First-principles data

Sr₂CaP₂O₈ (space group R3̄m), (112̄0) surface
functional: r2SCAN
E_surf: 0.81 J/m²